r²SCAN run on VTe2 [P-6m2], +2% biaxial strain in the (0001) plane, other dimensions held finished: net magnetic moment μ = 0.3 Bohr magnetons per atom
r²SCAN run on ZrTiV2O8 [P1] finished: net magnetic moment μ = 0.2 Bohr magnetons per atom
GGA-PBEsol run on rhombohedral RuLaBa₂O₆ [R3̄], -1% [0001] uniaxial strain (remark: not the ground state) finished: net magnetic moment μ = 0.3 Bohr magnetons per atom
LDA (VWN) run on rhombohedral GaCo₃Mg₂ [R3̄m] finished: net magnetic moment μ = 0.6 Bohr magnetons per atom
PBEsol+SOC run on orthorhombic VCaO₃ [Cmcm] finished: net magnetic moment μ = 0.2 Bohr magnetons per atom
r²SCAN+SOC run on monoclinic Gd₂Si₂O₇ [C2/m], +1.5% isotropic strain within the (100) plane finished: net magnetic moment μ = 1.3 Bohr magnetons per atom
HSE run on trigonal Pt₉NiMn₂ [P3̄m1], +2.4% isotropic strain within the (0001) plane finished: net magnetic moment μ = 1.1 Bohr magnetons per atom
MS0 run on tetragonal Pt₂OsV [P4/mmm] finished: net magnetic moment μ = 0.1 Bohr magnetons per atom
LDA (VWN) run on monoclinic Au₃Ti₂ [C2/m] finished: net magnetic moment μ = 0.1 Bohr magnetons per atom
GGA-PBEsol run on hexagonal Sn₄GaZnRu₆ [P6/mmm] finished: net magnetic moment μ = 0.2 Bohr magnetons per atom
r²SCAN run on full-Heusler TiRh₂Mn, constrained to the MnRh₂Ga lattice finished: net magnetic moment μ = 1.2 Bohr magnetons per atom
HSEsol run on cubic InRuBa₂O₆ [Fm3̄m] (remark: not the ground state) finished: net magnetic moment μ = 0.3 Bohr magnetons per atom
r²SCAN run on cubic Cu₃V [Pm3̄m], constrained to the VIr₃ lattice finished: net magnetic moment μ = 0.9 Bohr magnetons per atom
GAM run on CoNiPd [Imm2] finished: net magnetic moment μ = 1.0 Bohr magnetons per atom
GGA-PBEsol run on tetragonal Fe₂NbZr [P4/mmm] (remark: doubtful) finished: net magnetic moment μ = 0.3 Bohr magnetons per atom
HSE run on cubic AlPtFeMn [F4̄3m] (remark: doubtful: the run may have ended in a false, metastable or unconverged electronic or spin state) finished: net magnetic moment μ = 1.7 Bohr magnetons per atom
PBEsol+SOC run on tetragonal Bi₂SmO₄Br [P4/mmm] finished: net magnetic moment μ = 0.6 Bohr magnetons per atom
GGA-PBEsol run on tetragonal PdNiCo₄Y₆ [I4/mmm], +1.2% [100] uniaxial strain finished: net magnetic moment μ = 0.2 Bohr magnetons per atom
LDA run on rhombohedral Al₄Co₂Mn [R3̄m] (remark: not the ground state) finished: net magnetic moment μ = 0.4 Bohr magnetons per atom
r²SCAN run on VFeSb [P63/mmc], +3% uniaxial strain along [1-100], other dimensions held (remark: doubtful: the cells may be in different spin or electronic states, so their differences needn't come from the stated change) finished: net magnetic moment μ = 1.2 Bohr magnetons per atom
r²SCAN run on Zr4WCr [P4/mmm], on the lattice of Ta4WCr (remark: doubtful) finished: net magnetic moment μ = 0.2 Bohr magnetons per atom
r²SCAN+rVV10 run on Co4PtNi [P6/mmm], at 9 GPa finished: net magnetic moment μ = 1.5 Bohr magnetons per atom
GGA-PBEsol run on orthorhombic Mn₃MgSTe₃ [Amm2] (remark: not the ground state) finished: net magnetic moment μ = 1.9 Bohr magnetons per atom
LDA run on rhombohedral MoLi₂NaF₆ [R3̄], +3% [0001] uniaxial strain finished: net magnetic moment μ = 0.3 Bohr magnetons per atom